crystal & theory & remark & result \\
\hline
P-3m1 TiSe2(0001) on Fm-3m RbCl(100) & r²SCAN+rVV10 & this method failed a lab check: work of separation & interface separation energy 0.215 J m⁻² \\
cubic ZrO$_2$ (111)/trigonal PtS$_2$ (0001) heterostructure & r²SCAN+rVV10 with HSE06 band edges & - & band offset VBM(film) − VBM(substrate) -1.45 eV; band offset CBM(film) − CBM(substrate) 2.34 eV \\
orthorhombic TiSi (110) on top of cubic Bi$_4$Si$_3$O$_{12}$ (110) & r²SCAN+rVV10 & this method failed a lab check: work of separation & interface separation energy 1.72 J m⁻² \\
cubic AlP (111)A/trigonal La$_2$O$_3$ (0001) heterostructure & r²SCAN+rVV10 with HSE06 band edges & - & band offset VBM(film) − VBM(substrate) 2.59 eV; band offset CBM(film) − CBM(substrate) -0.424 eV \\
monoclinic MoO$_2$ (010) deposited on X$_1$-La$_2$SiO$_5$ (010) & r²SCAN+rVV10 with HSE06 band edges & this method failed a lab check: a barrier's change between two metals on one substrate & Schottky barrier height for electrons 3.49 eV; Schottky barrier height for holes 2.75 eV \\
Pmn21 Ag3AsS4(010) on C2/c LuNbO4(22-1) & r²SCAN+rVV10 with HSE06 band edges & - & band offset VBM(film) − VBM(substrate) 2.06 eV; band offset CBM(film) − CBM(substrate) -1.55 eV \\
Al (111)–monolayer ZrSe$_2$ interface & r²SCAN+rVV10 & - & energy per unit area to separate the interface into unrelaxed slabs 0.609 J m⁻²; monolayer–substrate separation 2.78 angstrom; contact work function 4.06 eV; vacuum level shift on adding the 2D layer 0.984 eV \\
rhombohedral Ba$_2$PCl (0001) on top of orthorhombic BiF$_3$ (101) & r²SCAN+rVV10 & - & interface separation energy 0.586 J m⁻²; minimum atom–atom distance between film and substrate 2.58 angstrom; dipole-induced potential shift at the interface 0.163 eV \\